At the transition-state theory on rev-vdW-DF2//r²SCAN+rVV10 level, the reaction [C2H5O]* + MoO2Cl2 → Cl* + [C2H5O]MoO2Cl at a full inhibitor layer of ethanol (bound by EtOH + OH* → C2H5O* + H2O; 3.4 per nm²) on a-SiO2 slab with 4.1 surface OH per nm² (1.45 nm² cell, gas at 10 Pa) (remark: not checked against measurements; an unconfirmed saddle; one patch of a glass that a learned potential made; the slab has a lower form; with estimated vibrations) shows an Arrhenius Ea of the reaction from the adsorbed state at 400 °C of 1.05 eV, a log10[k(400 °C)/s⁻¹] for the adsorbed precursor state reacting of 3.7, a log kb (base 10, backward reaction, s⁻¹) at 400 °C of 9.4 and a log10 of the reaction probability at 400 °C of -10.3.